formula  space group  case  functional  remark  surface energy [J/m²]
hexagonal La2O3  P-3m1  (0001) surface, 6.0 Å film  GGA-PBE  doubtful: it includes the strain energy of another functional's geometry  0.59
LaSO (110)  Cmce, orthorhombic  10.9 Å thick film  SevenNet-0 (machine-learned potential)  -  0.72